Task: estimate the r2SCAN+rVV10 result for C14H13NO3S [P-1].
Answer: S NQCC (absolute value) 9.95 MHz and highest-frequency S NQR line 5.01 MHz

Q: What does r2SCAN shifted to the HSE06 gap give for LaNdCu2O4 [P-3m1]?
A: The n_⊥c (λ = 589 nm) is 2.18 and the index of refraction for c-polarized light (589 nm) is 2.02.

Q: What does r2SCAN+rVV10 give for HgZnSe2 [Pmn21]?
A: The d_NN(Zn–Se) is 2.43 angstrom and the d_NN(Hg–Se) is 2.64 angstrom.

Q: What does r2SCAN meta-GGA give for Ag2Au3In2 [C2/m]?
A: The reflectance at 450 nm is 76 %, the reflectance at 550 nm is 82 %, the reflectance at 633 nm is 81 % and the reflectance at 650 nm is 80 %.